## β-Ge₃N₄, (0001)-oriented surface, 7.8 Å film
PBEsol results
remark: doubtful: it includes the strain energy of another functional's geometry
surface formation energy: 2.12 J m-2